First-principles data

transition-state theory on rev-vdW-DF2//r²SCAN+rVV10 gives the etch step CF4(g) → CF2 (on 1 N) + 2 F (each on 1 Si), with the surface's Si-N formed (CF4 breaking its C-F bond) on bare beta-Si3N4(0001) (in-plane supercell area: 1.50 nm2) (remark: not checked against measurements; the surface is metastable, as it has a lower form) a log10 of the rate of passing over the activation barrier in s⁻¹ per available site, gas reactant at 1 Torr, 25 °C of -0.5, a log10 of the rate of passing over the activation barrier in s⁻¹ per available site, gas reactant at 1 Torr, 250 °C of 0.9, a log10 of the rate of passing over the activation barrier in s⁻¹ per available site, gas reactant at 1 Torr, 600 °C of 1.9, a log10(k/s⁻¹) from the adsorbed state at 25 °C of 7.4 and a log10(k/s⁻¹) from the adsorbed state at 250 °C of 10.0.
HSE06 ΔSCF on r²SCAN+rVV10 geometries predicts that a Si atom (in H5N2Si; bonded to 2 H and N, and to O of the surface) of the adsorbed product of the step O-SiH3* + N2H4 → O-SiH2(NHNH2)* + H2 (earlier: SiH3(NiPr2) binds at O-H and loses NiPr2 as HNiPr2) on α-cristobalite SiO2(101) surface with 4.9 single silanol groups per nm² (at a coverage of 0.61/nm²) (remark: its lab check passed, but had no case like this; the product may have lower forms) has a Si 2p3/2 binding energy (referenced to the vacuum level of the adsorbate-free surface, calibrated to one measured line) of 107.47 eV and a silicon 2p3/2 core-electron binding energy shift (ΔCEBE) from the same level in the substrate of -1.22 eV.
RPBE//rev-vdW-DF2 predicts that the reaction Ti(CH3)2Cp2* → Ti(cyclo[CCHCHCHCH])(CH3)2(Cp)* + H* on Si-terminated C54-TiSi2(111) precovered with 8.8 Cl per nm² (periodic surface cell of 1.82 square nanometres) (remark: the surface itself rearranges; the layer rearranges into a lower form than its reference; the barrier may be far too high, as the path may not begin at the reactant's lowest pose; counts from the reactant's rearranged layer; the top may be too high, as its layer is in a higher form than the reactant's; may include a further rebuilding of the surface; the reactant is unbound in this method, so this means little) has a reaction barrier measured from the adsorbed reactant of 3.26 eV.
HSE06-D3(BJ)//r²SCAN+rVV10 with a ωB97M-V cluster correction gives the reaction GeCl2(g) → GeCl2* (addition to dangling bonds; the Ge atom bridges the two sites) at two bonded surface atoms (bare Ge and bare Ge) on H-covered Ge(110) surface, apart from the reacting sites (1.36 nm² simulation cell) (remark: not checked against measurements) a product energy referenced to the separated reactants of -0.77 eV.
RPBE//rev-vdW-DF2 predicts that the elementary step SiCHCH2* → CH2CH* + Si* on the Al/Cu-terminated θ-CuAl2(101) surface (remark: not checked against measurements) has a reaction energy E_rxn, non-interacting separate adsorbates of -0.29 eV.
RPBE at r²SCAN's lattice predicts that an interstitial hydrogen atom in antiferrodistortive TiSrO3 (charge +1, C1 but nearly C2v symmetry, local vibrational mode: the highest of 2, mainly a stretch of O-H) (remark: the perfect host has unstable modes in r2SCAN) has a harmonic vibrational frequency of 3484 cm-1.
optB86b-vdW on r²SCAN geometries predicts that germanium at the aluminum position in cubic AlSc (Pm-3m, cubic) (remark: not checked against measurements) has a Ge impurity formation energy, referenced to bulk Ge and bulk Al of -0.20 eV.
r²SCAN molecular dynamics predicts that the recoil ejection of MoH2 from the surface of initially clean Mo(110) with 28.6 H atoms added per nm² (kick along the outward normal to the group MoH2 as a whole, which has 6 Mo-Mo and 5 Mo-H bonds to the surface and whose Mo lies 1.59 Å below the highest atom, 0.84 nm² cell at 0 K, one trajectory after a recoil of 6.639 eV, the departing fragment being the kicked atoms with any ligands that hung on them, less any that have broken away) has a spin moment integrated in the departing fragment's atomic spheres at 193.99 fs of 1.88 μB.
TASK on r²SCAN geometries gives Si-substituted diamond (Fd-3m, Si/(Si+C) = 3.12%, Si content 5.5×10²¹ cm⁻³) (neutral dopants in a periodic supercell, undoped r2SCAN lattice parameters, without SOC) (remark: not checked against measurements) a CB group velocity divided by that of the pristine host, corrected for supercell folding and taken at the level one electron per impurity atom would reach of 0.98, a conduction-band unfolding weight at the nominal Fermi energy for one electron per impurity of 90 %, a projection of the conduction band onto Si atoms at the Fermi energy for one electron per dopant atom of 7.8 % and a fraction of the conduction band on the replaced host atom prior to doping, at the filling level for one electron per dopant of 3.1 %.
HSE gives nitrogen at the oxygen position adjacent to nitrogen at the oxygen position in monoclinic ZnGaInO4 (P2/m, monoclinic) (Ga and Zn in ordered rows, charge +2, total spin 1, O sites with 2 Ga, 2 Zn at mean 1.99 Å and with 3 In, 1 Zn at mean 2.12 Å, close to C1) (remark: such values missed their lab check; the ground state is unsure; not corrected for spin contamination) a spin-spin dipolar zero-field splitting parameter D of 20827 MHz and an unsigned ZFS E value (electron spin dipolar term only) of 303 MHz.
BEEF-vdW on rescaled rev-vdW-DF2 geometries predicts that a layer of atomic fluorine on the (100) surface of rhodium (10.4 × 10¹⁴ F atoms/cm²) (remark: the same calculation in rev-vdW-DF2 missed its lab check on pure metals) has a mean adsorption energy per adsorbed F atom with respect to gaseous HF minus 0.5 H2, negative = exothermic of 0.08 eV.
harmonic transition-state theory on optB88-vdW//rev-vdW-DF2 gives the reaction SiH3Cl* → SiH3* + Cl* on Si-terminated NbSi2(10-12) precovered with 5.2 I per nm² (1.53 nm² cell) (remark: the same calculation in rev-vdW-DF2 missed its lab check on clean surfaces' barriers; the saddle has no imaginary mode on a rigid slab; the surface itself rearranges; the layer rearranges into a higher form than its reference, and a lower one may exist) a log₁₀ of the forward rate constant k_f (s⁻¹) at 200 °C of 6.2, a log₁₀ of the forward rate constant k_f (s⁻¹) at 300 °C of 7.0, a log₁₀ of the forward rate constant k_f (s⁻¹) at 400 °C of 7.6 and a log10 of the probability of reaction per impinging gas molecule at 300 °C, provided the layer does not block it of -3.7.
HISS predicts that tin at the hafnium position adjacent to an interstitial lithium atom in monoclinic HfO2 (P21/c, monoclinic) (spin magnetic moments of 0 and 1 μB in charge states +1 and 0, respectively) (remark: one charge is never the lowest (negative U)) has a configuration-coordinate difference ΔQ between the q = +1 and q = 0 equilibrium geometries of 2.51 amu^½ Å and a ΔR_max between charge states +1 and 0 of 0.29 Å.
HSE predicts that intact Zr–O bond near the amorphous ZrO2/amorphous Al2O3 interface (1.3 Å into the amorphous ZrO2 from interface 1, total charge 0, reaction: Zr-O + H2 → Zr-H + H-O) (remark: one path at one site in one model; an end point may not be fully relaxed; not checked against measurements) has an initial-state energy on the reaction path, measured from the bare neutral site and isolated H2 of 1.21 eV.
LAK ΔSCF on r²SCAN geometries gives a Zn atom (neighbours O at 1.92, 1.95, 2.15 and 2.44 Å; H at 1.65 Å; nearest metal In at 3.03 Å; 1.65 Å from the defect) at interstitial H (charge -1; as H on metal; nearest metals Zn at 1.6 Å, Ga at 1.7 Å, Ga at 3.2 Å, Ga at 3.5 Å and Zn at 3.6 Å) in a-InGaZnO (In:Ga:Zn = 2:3:1) (remark: not checked against measurements; a learned potential made the glass; usually not the lowest form at this charge; without the cell's charged background, about 0.2 eV higher per unit of positive charge) an E_B(Zn 2p) − ⟨E_B(Zn 2p, defect-free film)⟩ of -0.40 eV.
HISS predicts that C on Ga's site with added H near the interface of Al2O3 on GaN(0001) (3.3 Å into the GaN from interface 1, the Ga face, (0001), of GaN against Al2O3) (remark: one site in one model; the passivant doesn't stay bonded at the defect; not checked against measurements) has a reaction energy ΔE of passivation by atom exchange with H2 molecules, for a Fermi level in the middle of the GaN band gap (ΔE < 0 if exothermic) of -1.27 eV.